crystal	space group	functional	computed direct band gap [eV]	computed electronic band gap Eg with SOC included [eV]
W2AgCaO8	P-1, No. 2	HSE06	1.90	1.64